| crystal | functional | Al-F bond length to the leaving ligand in the reactant [angstrom] | total WMBO to the leaving ligand | relaxed force constant of the bond that breaks [N/m] | q_Bader(LG), reactant (LG = leaving group) [e] | ΔE_elec for dissociation into unrelaxed fragments [kJ mol⁻¹] |
|---|---|---|---|---|---|---|
| the gas-phase reaction AlFCl2 → AlCl2 + F | PBE0-D3(BJ) | 1.633 | 0.65 | 493 | -0.86 | 621 |